DFT results

Within HSE06 with r2SCAN's spin-orbit shift, a vertical PtSeTe/MoxW1−xS2 (x = 0.5) heterostructure of monolayers is found to have a computed band gap Eg of Mo0.5W0.5S2 of 2.051 eV and a computed band gap Eg of PtSeTe of 1.131 eV.
a vertical ZrS2/SnSe2 heterostructure of monolayers was studied in HSE06 with r2SCAN's spin-orbit shift, where its computed band gap Eg of SnSe2 equals 1.452 eV and its computed band gap Eg of ZrS2 equals 1.981 eV.
Within HSE06 with r2SCAN's spin-orbit shift, a vertical WTe2/MoSi2N4 heterostructure of monolayers is found to have a computed band gap Eg of MoSi2N4 of 2.396 eV and a computed band gap Eg of WTe2 of 1.139 eV.
phosphorene on CdPSe3 was studied in HSE06 with r2SCAN's spin-orbit shift, where its computed band gap Eg of CdPSe3 equals 2.368 eV and its computed band gap Eg of phosphorene equals 1.554 eV.